Simulation summary

Formula	Symmetry	Case	Functional	Remark	Result
ScCo2Sn	Fm-3m	+3% biaxial strain in the (001) plane	HSE06	doubtful	lowest optical phonon frequency at Γ (imaginary shown as negative) 139.2 cm⁻¹
Ca5Se4Te	I4/m	-	r²SCAN+D3(BJ)-ATM	-	lowest optical phonon frequency at Γ (imaginary shown as negative) 79.58 cm⁻¹; mean clamped-ion dielectric constant 5.299; direction-averaged n(0) 2.302; signed birefringence (nε − nω) -0.001
Mg2O4SnZn	#25	-	vdW-DF-cx	-	lowest optical phonon frequency at Γ (imaginary shown as negative) 81.75 cm⁻¹
AsBIn3P3	#38	-	PBEsol	-	lowest optical phonon frequency at Γ (imaginary shown as negative) 43.79 cm⁻¹; direction-averaged lattice contribution to the thermal conductivity at room temperature 9.745 W m⁻¹ K⁻¹; isotropic average of the lattice thermal conductivity tensor at room temperature in the absence of isotopic disorder 9.781 W m⁻¹ K⁻¹
F6KLaSr	#143	-	HSE06	-	lowest optical phonon frequency at Γ (imaginary shown as negative) 14.97 cm⁻¹
AuNi	#129	at 6 GPa	PET-OMat-S (machine-learned potential)	-	lowest optical phonon frequency at Γ (imaginary shown as negative) 79.38 cm⁻¹
CoRhRu2	#10	-	SevenNet-l3i5 (machine-learned potential)	-	lowest optical phonon frequency at Γ (imaginary shown as negative) 40.09 cm⁻¹
LiOsSiTa	#216	-	PET-OMat-S+D3(BJ) (machine-learned potential)	-	lowest optical phonon frequency at Γ (imaginary shown as negative) 201.1 cm⁻¹